Simulation summary

- Mg$_{6}$Ni$_{3}$CdZn$_{2}$Sb$_{3}$Te$_{6}$ (0001) surface (space group P3m1, No. 156): r2SCAN meta-GGA (remark: on the first side of (0001), next to Cd and Ni) DFT-r2SCAN energy of side-by-side H$_{2}$ dissociation products -0.27 eV
- LiMgRhSn (110) surface (space group F$\bar{4}$3m, No. 216): r2SCAN meta-GGA (remark: on (110), next to Rh) DFT-r2SCAN energy of side-by-side H$_{2}$ dissociation products -0.77 eV
- Co$_{4}$GeP$_{3}$ (001) surface (space group P2$_{1}$/m, No. 11): r2SCAN meta-GGA (remark: on (001), next to Co and P) DFT-r2SCAN energy of side-by-side H$_{2}$ dissociation products -0.50 eV
- Ni$_{2}$Mn$_{2}$Th$_{5}$N$_{9}$ (001) surface (space group Immm, No. 71): r2SCAN meta-GGA (remark: on (001), next to N and Th) DFT-r2SCAN energy of side-by-side H$_{2}$ dissociation products -0.30 eV
- Y11HfGe6Se6 (space group C2), (10-2) surface: r2SCAN meta-GGA (remark: on (10−2), next to Ge, Hf and Y) DFT-r2SCAN energy of side-by-side H$_{2}$ dissociation products 0.09 eV
- PaNiAs (10$\bar{1}$1) surface (space group P$\bar{6}$m2, No. 187): r2SCAN meta-GGA (remark: on the Ni side of (10−11), nearest to Ni) DFT-r2SCAN energy of side-by-side H$_{2}$ dissociation products -2.02 eV
- Ti$_{2}$GeSi$_{3}$ (113) surface (space group Amm2, No. 38): r2SCAN meta-GGA (remark: on the second side of (113), next to Si and Ti) DFT-r2SCAN energy of side-by-side H$_{2}$ dissociation products -0.32 eV
- Na$_{3}$Ca$_{2}$TaO$_{6}$ (103) surface (space group Fddd, No. 70): r2SCAN meta-GGA (remark: on (103), nearest to Ca and O) DFT-r2SCAN energy of side-by-side H$_{2}$ dissociation products -0.25 eV
- Na$_{3}$Sr$_{2}$TaO$_{6}$ (131) surface (space group C2/m, No. 12): r2SCAN meta-GGA (remark: on (131), nearest to O and Sr) DFT-r2SCAN energy of side-by-side H$_{2}$ dissociation products -0.56 eV
- Th2CN (space group R-3m), (10-14) surface: r2SCAN meta-GGA (remark: on (10−14), next to C and Th) DFT-r2SCAN energy of side-by-side H$_{2}$ dissociation products -0.87 eV
- NiCu$_{8}$P$_{3}$ (0001) surface (space group P6$_{3}$, No. 173): r2SCAN meta-GGA (remark: on the first side of (0001), next to Cu and Ni) DFT-r2SCAN energy of side-by-side H$_{2}$ dissociation products 0.32 eV
- MnRh2GaAl3 (space group R3m), (01-15) surface: r2SCAN meta-GGA (remark: on the second side of (01−15), next to Mn and Rh) DFT-r2SCAN energy of side-by-side H$_{2}$ dissociation products -0.82 eV